Computed values

MgScS₂ (space group R-3m); DFT (PBEsol); compression modulus 91 GPa
CsRbK₂Se₂ (space group P4mm); DFT (PBEsol); compression modulus 16 GPa
ScZr3O (space group Pm-3m); DFT (PBEsol); compression modulus 125 GPa
TiRu2 (space group Fd-3m); HISS+SOC; compression modulus 263 GPa